According to rVV10, Zr$_2$S$_3$Se in Fmm2, No. 42 has a longest Se bond length in the first coordination shell of 2.398 Å. According to rVV10, C$_4$H$_{10}$Se in P2$_1$, No. 4 (under 2 GPa) has a longest Se bond length in the first coordination shell of 1.490 Å and a volumetric strain of -11.83 %. At the GGA-PBEsol level, In$_2$Se (indium(I) selenide) in C2/m, No. 12 ((100)-plane biaxial strain: +2.4%) shows a longest Se bond length in the first coordination shell of 2.933 Å and a strain along the (100) plane normal of -2.765 %. According to HSE06+D3, In3GaSe3S in Cm (+1% biaxial strain in the (100) plane) has a longest Se bond length in the first coordination shell of 2.660 Å and a strain along the (100) plane normal of -0.693 %. At the HSE level, Mg$_3$TeSe$_2$ in Immm, No. 71 ((010)-plane biaxial strain: +2%) shows a longest Se bond length in the first coordination shell of 2.865 Å and a strain along the (010) plane normal of -1.154 %. At the r²SCAN+D3(BJ) level, Sb$_6$SeS$_5$ in P1, No. 1 (under 1 GPa) shows a longest Se bond length in the first coordination shell of 3.045 Å and a volumetric strain of -3.767 %. According to r²SCAN+D3(BJ), NbMoWReSe$_8$ in Pmm2, No. 25 has a longest Se bond length in the first coordination shell of 2.571 Å. According to HSE, SiSe$_2$ (silicon diselenide) in P2$_1$/c, No. 14 (-1% [010] uniaxial strain) has a longest Se bond length in the first coordination shell of 2.298 Å and an average lateral strain of 0.364 %. At the HSE level, Cd$_2$ZnSSe$_2$ in Cmc2$_1$, No. 36 (-1.2% [100] uniaxial strain) shows a longest Se bond length in the first coordination shell of 2.657 Å and an average lateral strain of 0.398 %. According to r²SCAN, Sc$_5$GeSeS$_4$ in C2/m, No. 12 ((010)-plane biaxial strain: +3.6%) has a longest Se bond length in the first coordination shell of 2.771 Å and a strain along the (010) plane normal of -1.088 %. At the HSE level, Al$_2$Ga$_2$S$_5$Se in C2, No. 5 ((001)-plane biaxial strain: -1.5%) shows a longest Se bond length in the first coordination shell of 2.552 Å and a strain along the (001) plane normal of 0.935 %. According to r²SCAN, Cd₄SeTeS₂ in Amm2 (+1.6% (100) biaxial strain) has a longest Se bond length in the first coordination shell of 2.689 Å and a strain along the (100) plane normal of -1.496 %.